First-principles data

[transition-state theory on r²SCAN+rVV10] OSG (SiCOH) with two methyl groups per three Si atoms (modeled as Si₂₇C₁₈O₄₅H₅₄), one Xe atom, at one cell's bottleneck, centred 1.74 Å from the nearest atom of the undisturbed glass, closest contact Xe to H 2.88 Å (remark: not checked against measurements; the glass is a bond-switching model; the top is approximate, as no saddle converged; uncertain by an order of magnitude or more; a real film may be far more permeable): log₁₀[P/(mol m⁻¹ s⁻¹ Pa⁻¹)] (that cell, dilute gas, 25 °C) = -16.9, log₁₀[P/(mol m⁻¹ s⁻¹ Pa⁻¹)] (that cell, dilute gas, 200 °C) = -15.8, log₁₀[P/(mol m⁻¹ s⁻¹ Pa⁻¹)] (that cell, dilute gas, 400 °C) = -15.3
[transition-state theory on r²SCAN+rVV10] amorphous SiO2 of ordinary density, built by bond switching, one CO molecule, at one cell's bottleneck, in a ring of 7 Si and 7 O atoms, centred 2.36 Å from the nearest atom of the undisturbed glass, closest contact C to O 2.57 Å (remark: not checked against measurements; the glass is a bond-switching model; uncertain by an order of magnitude or more; a real film may be far more permeable): log₁₀[P/(mol m⁻¹ s⁻¹ Pa⁻¹)] (that cell, dilute gas, 25 °C) = -23.3, log₁₀[P/(mol m⁻¹ s⁻¹ Pa⁻¹)] (that cell, dilute gas, 200 °C) = -20.4, log₁₀[P/(mol m⁻¹ s⁻¹ Pa⁻¹)] (that cell, dilute gas, 400 °C) = -18.9, log₁₀[P/(mol m⁻¹ s⁻¹ Pa⁻¹)] (that cell, dilute gas, 900 °C) = -17.3